DFT results

AgCuAl3 [P3m1, trigonal], -0.8% biaxial strain in the (0001) plane by DFT-PBEsol -> volume 16 Å³/atom
Co3Mn2S2 [R-3m], -4.5% biaxial strain in the (0001) plane by WC -> density of states within about 0.2 eV of the Fermi level 0.754 states/eV per atom, spin polarisation near the Fermi level 72.87 %, largest spin moment on one atom 3.483 μB